Relaxed structures from a DFT study of interstitial O near the interface of amorphous Al2O3 on amorphous In3GaZn2O8

They can include metastable forms and reference structures, such as a clean host or a free molecule. Learned potentials proposed many of the starting structures, and made any amorphous part.

A periodic cell (Al52Ga10In30O159Zn20, charge -2), relaxed in r2SCAN:
271
Lattice="11 0 0 0 11 0 0 0 26.1985" pbc="T T T"
O 7.513 9.477 0.241
O 0.325 10.071 0.19
In 8.231 3.546 0.384
In 2.541 3.756 0.629
O 5.536 7.186 0.635
Zn 6.905 0.242 0.791
Zn 3.587 0.35 0.785
O 9.205 5.201 1.03
Ga 5.724 5.297 1.04
O 5.966 3.216 1.141
In 3.451 7.467 1.077
O 1.295 7.742 1.131
In 9.375 9.102 1.056
O 3.844 5.229 1.41
In 0.076 6.043 1.408
Zn 0.031 2.439 1.615
O 9.163 2.261 1.708
O 3.265 9.679 1.739
O 3.293 2.047 1.927
Zn 1.325 9.704 1.938
O 1.031 3.995 2.255
O 5.848 0.124 2.432
O 9.453 7.506 2.414
O 0.858 0.808 2.546
O 8.86 10.504 2.576
Zn 8.458 5.735 2.745
In 5.348 2.138 2.787
O 6.518 5.648 2.758
O 3.898 7.273 3.149
Zn 4.137 5.195 3.417
Ga 10.338 0.093 3.491
Ga 2.337 1.54 3.478
Zn 8.865 2.72 3.543
O 0.57 6.52 3.615
In 4.267 9.438 3.581
O 0.268 9.45 3.647
O 7.159 1.962 3.954
O 9.445 4.496 4.025
Ga 10.196 7.746 4.137
O 4.73 3.531 4.197
O 6.153 8.915 4.186
In 7.268 10.696 4.162
O 3.502 0.336 4.293
In 0.66 4.441 4.305
Zn 2.306 7.121 4.313
O 10.026 1.479 4.604
In 6.446 6.887 4.595
O 2.675 5.285 4.823
O 1.767 2.579 4.889
O 8.554 7.141 5.02
O 2.957 8.697 5.262
Zn 1.2 9.496 5.403
In 6.302 2.865 5.65
O 8.817 10.148 5.623
O 6.872 4.987 5.685
O 10.857 8.106 5.915
O 6.317 0.466 5.981
Zn 4.297 0.477 6.058
In 8.982 4.937 6.09
In 3.121 3.911 6.238
O 0.147 4.859 6.287
O 5.192 6.934 6.291
In 9.197 1.028 6.506
Zn 1.19 1.602 6.553
O 4.485 2.362 6.596
O 8.12 2.924 6.752
In 8.886 8.395 6.912
O 1.136 10.664 6.897
Zn 0.392 6.57 7.079
In 3.909 8.223 7.18
Zn 5.903 5.479 7.337
O 10.61 2.114 7.457
O 9.37 6.391 7.645
O 4.304 10.272 7.615
O 2.131 2.834 7.774
O 1.811 7.732 7.887
In 6.461 10.743 8.002
O 4.187 4.719 8.058
O 7.196 8.734 8.098
Ga 0.932 9.445 8.241
O 8.403 0.536 8.415
In 4.019 2.522 8.705
O 10.195 9.07 8.8
O 5.991 1.722 8.866
In 7.827 2.765 8.89
O 6.846 4.808 8.922
In 0.365 2.989 9.163
Zn 8.664 5.583 9.27
O 4.438 8.015 9.299
O 9.457 3.846 9.721
Zn 2.225 7.45 9.856
O 1.832 9.585 9.851
In 3.962 10.069 9.868
O 3.297 1.04 9.996
In 4.836 5.189 10.052
In 6.607 8.226 10.103
In 9.287 0.046 10.229
O 6.073 10.308 10.183
O 10.936 1.22 10.264
O 1.838 3.686 10.445
O 8.511 7.17 10.416
Ga 10.167 8.023 10.412
O 0.495 6.804 10.63
Zn 1.551 0.373 10.707
O 4.657 3.22 10.684
Zn 5.97 1.494 10.877
O 7.978 1.646 10.909
O 3.181 6.256 11.042
O 6.033 6.419 11.208
O 9.914 9.513 11.541
Ga 3.061 2.712 11.591
In 1.4 5.202 11.909
O 3.693 9.54 11.998
In 9.114 2.822 12.161
Zn 7.907 6.291 12.15
O 2.139 1.266 12.328
In 4.463 7.453 12.255
O 10.832 3.822 12.543
O 6.194 8.645 12.501
O 5.29 1.296 12.685
O 8.052 4.543 12.819
Zn 5.414 10.389 12.826
O 2.998 4.052 12.858
O 10.056 1.208 13.307
O 8.598 7.7 13.27
Ga 9.941 8.958 13.386
Ga 0.871 1.384 13.618
O 0.659 8.284 13.587
In 2.442 9.401 13.649
O 0.907 5.535 14.012
O 3.415 7.485 13.969
Ga 5.948 2.104 14.188
O 7.783 2.31 14.346
Al 10.947 4.103 14.294
O 5.799 3.939 14.418
Zn 3.906 4.437 14.406
Al 7.725 4.214 14.544
In 7.094 8.458 14.479
O 6.296 10.397 14.628
O 1.337 10.885 14.573
O 0.981 2.769 14.792
Al 0.69 7.013 14.854
O 9.487 9.862 14.944
In 9.227 0.978 15.282
O 9.47 4.065 15.284
O 10.079 7.226 15.455
O 7.431 5.699 15.57
O 3.094 9.352 15.709
Al 3.627 7.597 15.823
O 5.286 1.577 15.906
O 4.038 5.746 15.903
O 5.572 7.642 15.87
O 1.886 6.875 16.132
Al 6.133 0.038 16.239
O 3.03 3.514 16.28
Al 1.857 10.496 16.275
Al 5.785 5.817 16.371
O 7.973 8.334 16.445
Al 9.88 8.796 16.476
Al 1.277 2.598 16.576
Al 2.345 5.186 16.645
Al 8.844 6.561 16.655
O 7.806 0.319 16.785
O 10.452 1.955 16.801
O 2.166 1.11 16.851
O 0.649 4.326 16.927
Al 4.543 2.85 16.956
O 0.35 9.763 16.965
Al 9.762 3.617 17.154
O 5.692 4.188 17.281
Al 6.472 8.278 17.43
O 5.47 9.842 17.354
O 8.002 2.834 17.686
O 8.863 5.12 17.728
O 9.828 7.573 17.808
O 3.857 7.733 17.844
O 6.623 6.461 17.949
Al 7.243 4.363 18.129
O 2.621 10.265 18.248
Al 7.898 1.214 18.306
Al 4.081 9.385 18.331
O 2.499 5.322 18.4
O 4.215 2.021 18.457
Al 2.545 1.129 18.706
O 1.46 2.619 18.678
Al 0.839 9.67 18.708
Al 2.66 6.974 18.911
Al 1.055 4.395 19.033
O 10.209 3.507 19.062
O 1.317 8.031 19.101
O 6.452 0.627 19.172
O 6.792 8.602 19.203
O 9.281 0.956 19.383
Al 10.869 1.895 19.399
O 0.839 0.318 19.498
O 0.028 5.753 19.503
O 10.237 9.304 19.472
Al 10.486 7.487 19.568
Al 7.157 6.869 19.675
Al 9.385 5.033 19.828
O 7.394 4.665 19.872
Al 5.045 1.567 19.981
O 8.821 6.773 20.106
O 4.503 9.386 20.134
Al 6.339 10.036 20.262
Al 9.41 10.482 20.344
O 3.322 0.926 20.423
O 3.394 6.808 20.512
O 1.85 4.307 20.847
O 5.88 6.425 20.843
O 5.834 2.848 21.006
O 7.896 10.257 21.096
O 0.422 1.977 21.194
Al 6.104 4.663 21.278
Al 4.771 7.796 21.27
Al 0.909 0.276 21.397
O 5.523 0.378 21.396
O 9.77 4.615 21.548
O 0.041 7.515 21.483
O 1.997 9.888 21.524
Al 3.737 10.503 21.479
Al 2.881 5.531 21.599
O 10.333 10.618 21.804
O 6.115 8.784 21.993
Al 1.327 3.147 22.051
O 4.308 4.637 22.216
Al 6.458 1.698 22.312
Al 10.977 5.86 22.319
Al 1.56 8.186 22.274
O 3.547 8.314 22.539
O 8.116 2.315 22.697
O 1.771 6.347 22.703
Al 7.485 9.6 22.667
O 7.121 4.875 22.816
Al 8.784 4.147 22.933
O 2.71 2.448 23.002
O 0.573 4.073 23.292
O 3.916 10.936 23.303
Al 10.406 10.074 23.443
O 0.962 0.466 23.484
Al 4.093 3.433 23.492
O 8.927 8.966 23.481
O 6.962 0.104 23.581
O 5.528 2.402 23.697
O 9.729 5.931 23.653
O 0.669 8.828 23.823
Al 2.6 0.903 23.886
O 4.939 6.481 24.111
Al 6.486 5.788 24.207
Al 4.058 7.946 24.167
Al 8.512 1.553 24.263
Al 5.348 10.824 24.349
Al 9.192 7.413 24.361
O 9.778 0.365 24.62
O 9.298 3.406 24.594
O 7.495 7.142 24.815
O 5.301 9.122 24.824
Al 0.045 3.879 24.922
O 3.964 3.416 25.29
O 2.75 8.062 25.328
Al 0.499 0.639 25.365
O 2.324 0.665 25.578
Al 5.641 2.607 25.583
O 6.546 4.641 25.567
Al 0.957 8.414 25.58
O 7.416 1.815 25.651
O 5.15 0.781 25.841
O 10.203 7.763 25.771
Al 6.479 8.223 25.803
O 0.428 2.371 25.859
O 0.978 4.979 25.952

A periodic cell (Al52Ga10In30O159Zn20), relaxed in r2SCAN:
271
Lattice="11 0 0 0 11 0 0 0 26.1985" pbc="T T T"
O 0.359 10.113 0.196
In 8.293 3.473 0.314
O 7.518 9.425 0.259
In 2.529 3.745 0.603
O 5.569 7.093 0.617
Zn 6.878 0.182 0.828
Zn 3.55 0.368 0.771
O 9.258 5.158 0.977
Ga 5.732 5.205 1.055
In 3.492 7.437 1.089
In 9.387 9.132 1.116
O 5.95 3.154 1.159
O 1.344 7.759 1.173
O 3.85 5.195 1.419
In 0.108 6.051 1.428
Zn 0.034 2.468 1.578
O 9.167 2.242 1.714
O 3.282 9.692 1.723
O 3.293 2.058 1.91
Zn 1.342 9.737 1.944
O 1.034 3.997 2.272
O 9.435 7.484 2.427
O 5.847 0.101 2.469
O 0.859 0.826 2.553
O 8.848 10.537 2.591
Zn 8.464 5.703 2.668
In 5.319 2.118 2.824
O 6.535 5.605 2.765
O 3.968 7.274 3.151
Zn 4.127 5.193 3.408
Ga 10.335 0.132 3.498
Ga 2.337 1.563 3.457
Zn 8.866 2.754 3.526
In 4.318 9.49 3.539
O 0.589 6.536 3.622
O 0.238 9.465 3.616
O 7.16 1.984 3.952
O 9.448 4.527 4.015
Ga 10.197 7.743 4.128
O 4.712 3.543 4.237
O 6.17 8.937 4.229
In 7.284 10.713 4.176
O 3.587 0.422 4.262
In 0.659 4.457 4.316
Zn 2.343 7.149 4.276
O 10.031 1.523 4.615
In 6.436 6.896 4.564
O 2.669 5.317 4.829
O 1.786 2.602 4.874
O 8.551 7.153 5.045
O 2.992 8.751 5.194
Zn 1.209 9.497 5.336
O 8.856 10.18 5.604
In 6.353 2.897 5.652
O 6.867 5.008 5.697
O 10.874 8.12 5.893
Zn 4.337 0.53 6.042
O 6.387 0.526 6.015
In 3.199 3.888 6.149
In 8.977 5.037 6.058
O 0.123 4.856 6.319
O 5.197 6.966 6.286
In 9.158 1.061 6.491
Zn 1.221 1.59 6.485
O 4.557 2.39 6.642
O 8.177 2.986 6.785
O 1.286 10.669 6.816
In 8.903 8.439 6.873
Zn 0.429 6.594 7.052
In 3.931 8.314 7.11
Zn 5.887 5.507 7.327
O 10.672 1.892 7.532
O 4.325 10.357 7.621
O 2.151 2.87 7.701
O 9.401 6.459 7.659
O 1.84 7.801 7.833
O 7.195 8.79 8.031
In 6.457 10.813 8.036
O 4.213 4.74 8.098
Ga 0.969 9.506 8.173
O 8.384 0.606 8.44
In 4.006 2.593 8.721
O 10.22 9.176 8.739
In 7.815 2.821 8.891
O 6.884 4.857 8.931
O 5.967 1.773 8.953
In 0.404 3.035 9.028
Zn 8.686 5.651 9.255
O 4.39 8.108 9.254
O 9.529 3.918 9.732
Zn 2.369 7.567 9.768
O 1.824 9.723 9.809
In 3.966 10.184 9.867
In 6.604 8.246 9.968
O 3.249 1.151 10.051
In 4.912 5.216 10.056
O 6.09 10.288 10.21
In 9.262 0.174 10.257
Ga 10.211 8.101 10.29
O 10.856 1.45 10.446
O 1.84 3.674 10.373
O 8.559 7.247 10.415
O 0.597 6.943 10.518
Zn 1.474 0.472 10.669
O 4.641 3.292 10.764
O 8 1.805 10.921
Zn 6.006 1.718 10.966
O 3.261 6.326 11.015
O 6.064 6.537 11.156
O 9.903 9.555 11.499
Ga 3.021 2.713 11.598
In 1.49 5.305 11.643
In 9.379 3.094 11.867
O 3.717 9.561 11.973
Zn 7.913 6.378 12.117
In 4.516 7.523 12.265
O 2.084 1.264 12.371
O 10.864 4.408 12.585
O 7.941 4.529 12.575
O 6.255 8.653 12.629
O 5.255 1.294 12.692
O 2.807 4.099 12.84
Zn 5.474 10.406 12.808
O 9.98 1.485 13.27
Ga 9.917 8.937 13.265
O 8.674 7.573 13.461
Ga 0.791 1.357 13.636
O 0.596 8.18 13.565
In 2.42 9.453 13.584
O 3.423 7.566 13.969
Ga 5.814 2.121 14.217
O 5.604 3.971 14.224
Al 7.488 4.244 14.262
Al 0.068 4.262 14.32
Zn 3.734 4.541 14.386
O 7.628 2.457 14.495
In 7.141 8.548 14.549
O 1.163 10.804 14.56
O 6.34 10.479 14.652
O 0.872 2.778 14.777
O 9.39 9.916 14.776
O 1.231 5.477 14.857
O 9.453 4.539 14.998
Al 0.681 7.116 14.971
In 9.056 1.09 15.189
O 7.236 5.689 15.369
O 3.28 9.626 15.56
O 10.132 7.276 15.824
Al 3.75 7.808 15.794
O 5.189 1.583 15.919
O 3.872 5.874 15.924
O 5.622 7.686 15.891
Al 8.93 5.944 15.969
O 1.875 7.782 16.107
O 2.95 3.49 16.239
Al 6.07 0.06 16.273
Al 9.719 8.992 16.312
Al 1.832 10.457 16.259
Al 5.662 5.849 16.377
Al 1.124 2.546 16.549
Al 2.202 5.102 16.627
O 8.038 8.499 16.614
O 10.284 2 16.71
O 7.759 0.388 16.779
O 2.011 1.085 16.862
Al 4.456 2.864 16.954
O 0.221 9.744 16.968
O 0.532 4.183 17.138
O 1.532 6.756 17.099
O 5.653 4.187 17.199
O 5.461 9.835 17.398
Al 9.72 3.526 17.469
O 8.843 5.121 17.535
Al 6.509 8.274 17.486
O 3.84 7.763 17.813
O 7.961 2.857 17.864
O 6.569 6.407 17.942
Al 7.199 4.446 18.097
O 2.545 10.202 18.177
Al 7.864 1.187 18.352
O 4.15 1.991 18.436
O 2.545 5.133 18.443
Al 4.059 9.383 18.375
Al 2.492 1.075 18.705
Al 0.777 9.582 18.698
O 1.353 2.485 18.816
Al 2.591 6.892 18.788
Al 1.087 4.302 19.101
O 6.425 0.568 19.196
O 6.791 8.537 19.247
O 10.114 3.442 19.268
O 1.318 8.03 19.325
O 10.09 9.05 19.288
O 9.273 0.834 19.381
O 0.023 5.708 19.512
O 0.744 0.154 19.6
Al 10.826 1.8 19.581
Al 7.174 6.798 19.679
Al 5.015 1.516 19.943
O 7.437 4.736 19.86
Al 9.391 5.017 20.011
O 8.884 6.782 20.04
Al 10.639 7.413 19.955
O 4.489 9.357 20.148
Al 6.339 9.97 20.319
Al 9.43 10.308 20.29
O 3.318 0.835 20.384
O 3.405 6.743 20.422
O 5.851 2.825 20.925
O 1.817 4.232 20.875
O 5.895 6.391 20.863
O 7.927 10.179 21.112
Al 4.751 7.741 21.233
O 0.381 1.871 21.313
Al 6.064 4.639 21.285
O 5.511 0.351 21.42
Al 0.898 0.16 21.5
Al 2.912 5.471 21.528
Al 3.747 10.458 21.509
O 2.04 9.819 21.601
O 9.722 4.657 21.732
O 0.055 7.413 21.686
O 10.362 10.366 21.771
O 6.107 8.756 21.954
Al 1.355 3.058 22.096
O 4.32 4.56 22.162
Al 6.389 1.698 22.252
Al 1.655 8.123 22.379
Al 0.11 5.735 22.561
O 3.591 8.219 22.556
O 8.086 2.122 22.682
O 1.891 6.282 22.714
Al 7.515 9.466 22.671
O 7.117 4.758 22.803
Al 8.675 3.851 22.904
O 2.759 2.367 22.974
O 0.664 4.044 23.315
O 3.925 10.862 23.338
O 0.965 0.405 23.471
Al 4.099 3.403 23.498
O 8.95 8.822 23.495
Al 10.417 9.941 23.465
O 6.999 10.948 23.649
O 5.541 2.364 23.675
Al 2.608 0.851 23.899
O 0.723 8.77 23.88
O 10.118 5.917 24.018
O 4.981 6.357 24.091
Al 8.317 1.193 24.229
Al 6.53 5.68 24.228
Al 4.103 7.82 24.184
Al 5.348 10.709 24.384
O 9.25 3.472 24.548
Al 9.276 7.338 24.492
O 9.76 0.253 24.579
O 7.557 7.023 24.836
O 5.352 9.002 24.81
Al 10.941 4.089 24.906
O 3.977 3.382 25.28
O 2.794 8.011 25.339
Al 0.453 0.691 25.352
O 2.284 0.754 25.585
Al 5.646 2.567 25.596
O 6.558 4.523 25.567
Al 1.002 8.424 25.645
O 7.409 1.723 25.655
O 5.139 0.719 25.833
O 0.321 2.438 25.81
Al 6.535 8.132 25.817
O 10.228 7.827 25.882
O 1.034 5.018 25.977

A periodic cell (Al52Ga10In30O159Zn20), relaxed in r2SCAN:
271
Lattice="11 0 0 0 11 0 0 0 26.1985" pbc="T T T"
O 0.342 10.053 0.217
O 7.546 9.457 0.26
In 8.239 3.507 0.403
In 2.552 3.738 0.645
O 5.546 7.141 0.621
Zn 6.955 0.225 0.837
Zn 3.61 0.334 0.795
O 9.227 5.174 1.008
Ga 5.729 5.253 1.052
In 3.479 7.448 1.117
In 9.404 9.106 1.094
O 5.974 3.185 1.161
O 1.331 7.721 1.175
O 3.851 5.211 1.419
In 0.089 6.027 1.434
Zn 0.045 2.425 1.639
O 9.178 2.237 1.722
O 3.278 9.667 1.749
O 3.291 2.042 1.913
Zn 1.344 9.716 1.965
O 1.037 3.978 2.283
O 5.847 0.11 2.438
O 9.44 7.486 2.416
O 0.863 0.791 2.565
O 8.845 10.532 2.564
Zn 8.452 5.729 2.71
In 5.324 2.118 2.804
O 6.524 5.628 2.757
O 3.955 7.258 3.177
Zn 4.124 5.19 3.421
Ga 10.317 0.103 3.507
Ga 2.333 1.555 3.469
Zn 8.864 2.749 3.538
O 0.571 6.519 3.624
O 0.229 9.444 3.62
In 4.291 9.469 3.576
O 7.16 1.981 3.939
O 9.438 4.523 4.018
Ga 10.187 7.737 4.125
O 4.707 3.531 4.205
O 6.159 8.932 4.211
In 7.262 10.712 4.152
O 3.558 0.396 4.262
In 0.645 4.444 4.325
Zn 2.318 7.132 4.29
O 10.05 1.523 4.597
In 6.407 6.895 4.568
O 2.654 5.302 4.824
O 1.772 2.593 4.881
O 8.533 7.146 5.017
O 2.95 8.736 5.206
Zn 1.179 9.498 5.353
In 6.312 2.897 5.626
O 8.849 10.185 5.558
O 6.84 5.014 5.683
O 10.846 8.115 5.895
Zn 4.292 0.535 6.042
O 6.329 0.51 5.97
In 8.952 5.022 6.06
In 3.145 3.913 6.193
O 0.106 4.856 6.317
O 5.15 6.955 6.27
In 9.161 1.069 6.459
Zn 1.181 1.603 6.506
O 4.514 2.402 6.617
O 8.14 2.977 6.732
In 8.874 8.438 6.845
O 1.217 10.675 6.828
Zn 0.388 6.588 7.066
In 3.888 8.291 7.119
Zn 5.852 5.505 7.318
O 10.628 1.95 7.532
O 9.363 6.455 7.646
O 4.278 10.337 7.601
O 2.115 2.861 7.716
O 1.796 7.79 7.842
O 7.157 8.771 7.985
In 6.411 10.788 7.986
O 4.164 4.747 8.079
Ga 0.938 9.5 8.184
O 8.338 0.58 8.351
In 3.98 2.584 8.705
O 10.176 9.187 8.738
In 7.763 2.796 8.833
O 5.93 1.743 8.896
O 6.827 4.841 8.906
In 0.38 3.05 9.079
Zn 8.636 5.619 9.235
O 4.363 8.086 9.242
O 9.441 3.87 9.668
Zn 2.298 7.542 9.785
O 1.798 9.693 9.816
In 6.567 8.223 9.927
In 3.936 10.158 9.858
O 3.235 1.124 10.009
In 9.268 0.108 10.121
In 4.841 5.216 10.054
O 6.059 10.269 10.171
Ga 10.16 8.079 10.286
O 10.837 1.392 10.388
O 1.864 3.752 10.351
O 8.507 7.23 10.371
O 0.532 6.925 10.533
Zn 1.469 0.464 10.656
O 4.641 3.267 10.723
O 7.944 1.687 10.844
Zn 5.954 1.637 10.908
O 3.216 6.343 11.029
O 6.02 6.531 11.135
O 9.833 9.553 11.447
Ga 3 2.758 11.559
In 9.231 2.965 11.811
In 1.442 5.34 11.766
O 3.709 9.591 11.987
Zn 7.875 6.391 12.09
In 4.484 7.539 12.249
O 2.082 1.303 12.323
O 10.855 4.021 12.339
O 7.912 4.532 12.535
O 6.246 8.633 12.624
O 5.29 1.273 12.686
O 2.887 4.105 12.825
Zn 5.494 10.389 12.8
Ga 9.886 9.018 13.227
O 9.98 1.427 13.271
O 8.678 7.608 13.403
Ga 0.792 1.463 13.577
O 0.597 8.451 13.605
In 2.441 9.539 13.636
O 0.902 5.76 13.873
Al 10.966 4.299 14.05
O 3.47 7.621 13.991
Ga 5.854 2.108 14.197
Al 7.512 4.258 14.233
O 5.641 3.957 14.255
O 7.664 2.463 14.449
Zn 3.785 4.502 14.379
In 7.14 8.517 14.54
O 1.282 0.009 14.613
O 0.918 2.951 14.678
O 6.345 10.449 14.66
Al 0.655 7.154 14.838
O 9.371 9.956 14.765
O 9.447 4.581 14.891
In 9.069 1.085 15.165
O 7.256 5.725 15.335
O 10.095 7.336 15.725
O 3.206 9.588 15.666
Al 3.736 7.789 15.805
O 5.251 1.558 15.915
Al 8.966 5.964 15.908
O 5.62 7.69 15.927
O 3.92 5.857 15.96
O 1.874 7.669 16.059
O 3.068 3.467 16.224
Al 6.125 0.037 16.28
Al 9.73 9.021 16.273
Al 1.824 10.554 16.296
Al 1.135 2.59 16.398
Al 5.721 5.86 16.374
O 1.31 6.34 16.461
O 10.327 2.064 16.606
O 8.047 8.541 16.613
O 7.801 0.399 16.785
Al 2.459 5.028 16.813
O 1.983 1.178 16.954
Al 4.566 2.826 16.959
O 0.235 9.784 16.953
O 0.691 4.141 17.191
O 5.712 4.191 17.197
O 5.479 9.836 17.412
Al 9.769 3.518 17.472
O 8.899 5.112 17.465
Al 6.541 8.285 17.497
O 8.008 2.862 17.86
O 6.622 6.409 17.942
O 3.824 7.757 17.869
Al 7.258 4.458 18.087
O 2.563 10.258 18.215
Al 7.9 1.197 18.359
Al 4.066 9.407 18.376
O 4.205 2.021 18.466
O 2.615 5.234 18.549
Al 0.802 9.605 18.682
Al 2.524 1.141 18.766
Al 2.713 6.936 18.981
O 1.439 2.535 19.052
Al 1.122 4.323 19.15
O 1.317 7.973 19.144
O 6.457 0.582 19.188
O 10.143 3.439 19.251
O 6.818 8.538 19.257
O 10.139 9.059 19.302
O 9.314 0.853 19.38
O 0.027 5.707 19.455
O 0.751 0.165 19.636
Al 10.865 1.825 19.65
Al 7.202 6.802 19.689
O 7.48 4.751 19.851
Al 10.664 7.404 19.913
Al 5.069 1.534 19.983
Al 9.421 5.014 19.999
O 8.916 6.787 20.044
O 4.518 9.357 20.161
Al 6.371 9.989 20.31
Al 9.476 10.326 20.291
O 3.363 0.856 20.418
O 3.401 6.794 20.595
O 5.908 6.394 20.864
O 5.901 2.836 20.973
O 1.785 4.342 20.987
O 7.961 10.203 21.093
Al 6.112 4.641 21.319
Al 4.814 7.769 21.321
O 5.564 0.363 21.417
O 0.37 1.867 21.393
Al 0.918 0.156 21.527
Al 3.781 10.467 21.518
O 0.164 7.39 21.626
O 2.062 9.813 21.587
O 9.819 4.621 21.675
Al 2.924 5.507 21.699
O 10.381 10.363 21.789
O 6.158 8.781 21.987
Al 1.34 3.08 22.135
O 4.344 4.564 22.219
Al 6.485 1.683 22.31
Al 1.686 8.143 22.421
Al 0.115 5.737 22.564
O 3.618 8.289 22.606
O 8.147 2.266 22.704
Al 7.542 9.563 22.681
O 7.161 4.842 22.828
O 1.889 6.312 22.878
O 2.742 2.383 23.02
Al 8.784 4.051 22.991
O 3.967 10.903 23.328
O 0.633 4.042 23.38
O 0.997 0.374 23.491
Al 4.118 3.381 23.522
O 8.946 8.875 23.516
Al 10.418 9.97 23.486
O 7.027 0.07 23.603
O 5.566 2.372 23.698
O 9.828 5.876 23.814
Al 2.633 0.84 23.917
O 0.709 8.77 23.886
O 4.977 6.424 24.073
Al 6.52 5.741 24.239
Al 4.118 7.893 24.231
Al 8.491 1.45 24.275
Al 5.399 10.785 24.377
Al 9.223 7.353 24.459
O 9.801 0.302 24.606
O 9.306 3.346 24.617
O 5.366 9.079 24.834
O 7.524 7.081 24.868
Al 0.025 3.86 24.996
O 3.982 3.377 25.303
Al 0.508 0.603 25.389
O 2.795 8.041 25.366
O 2.329 0.631 25.597
Al 5.66 2.574 25.606
O 6.556 4.577 25.572
Al 0.997 8.387 25.646
O 7.432 1.765 25.676
O 5.166 0.752 25.848
O 10.237 7.752 25.839
Al 6.526 8.191 25.843
O 0.426 2.332 25.879
O 0.994 4.956 25.989
